Simulation summary

r²SCAN predicts that the (201) surface of Ti3BO (Pnma) has a γ_surf of 2.47 J m-2.